Compound & Case & Functional & Remark & Direct multiphonon capture cross-section at 300 K (hole capture at charge +1) [cm²] \\
\hline
baddeleyite-type HfO$_{2}$ & magnesium at the hafnium position, net spin 2 μB at charge +2 and 1 μB at charge +1 & DD-r²SCAN + one-dimensional multiphonon theory with HSE06 coupling & the same atoms are lower as another defect; the host also self-traps holes; from an extrapolated curve; such values missed their lab check badly, and real capture can be far faster & 1.7e-17 \\